Simulation summary

According to a mean-field microkinetic model on rev-vdW-DF2 (worse than guessing on published processes), thermal ALD of ScSi on Sc/Si-terminated ScSi(010) (axes c < a < b) from Sc(MeCp)3, then SiHCl3, then H2 (doses: 10 Pa for 2 s then 100 Pa for 10 s then 100 Pa for 10 s, with 5 s purges) (remark: this model missed its lab check; the model has no silicide that is richer in Si; growth from the precursor alone may be false; the precursor already loosens a ligand as it lands; the model has no sink for the precursor's carbon, so any that stays limits growth; some by-products' volatility is assumed; saturation is unsure, as dense layers rebuild the surface; no growth of ScSi, with solid ScCl3 favoured; that may be false, as this functional puts deposition too far uphill) has a net growth per cycle (GPC) of Sc at 100 °C of 0.00 atoms/nm².